DFT results

When Mo2CSi (space group Pmm2) is calculated with WC, the D(E) averaged from about 0.2 eV below to about 0.2 eV above E_F is 0.506 states/eV per atom and the ⟨v_F⟩ is 3.881 10⁵ m/s. We ran r2SCAN on V3Ir5 (space group Amm2) and found that its D(E) averaged from about 0.2 eV below to about 0.2 eV above E_F is 0.739 states/eV per atom. When L12 PtNi3 (space group Pm-3m) (+2% biaxial strain in the (110) plane) is calculated with PBEsol, the D(E) averaged from about 0.2 eV below to about 0.2 eV above E_F is 1.634 states/eV per atom, the ⟨v_F⟩ is 2.501 10⁵ m/s, the spin polarisation in the vicinity of the Fermi level is -65.30 %, the largest atomic spin magnetic moment is 0.734 μB, the strain energy is 12.53 meV/atom and the ⟨σ_∥⟩ (tension positive) is 8.404 GPa. When Pb2GeSn (space group Pmm2) is calculated with r2SCAN+rVV10+SOC, the D(E) averaged from about 0.2 eV below to about 0.2 eV above E_F is 0.161 states/eV per atom.